First-principles data

Compound & Space group & System & Functional & Lowest optical phonon frequency at Γ (imaginary shown as negative) [cm^-1] \\
\hline
zinc tantalate & P42/mnm & - & PET-OMat-S (machine-learned potential) & 29.62 \\
TiZrBa2O6 & P4mm & under uniaxial strain of -2% in the [100] direction & LDA & 92.67 \\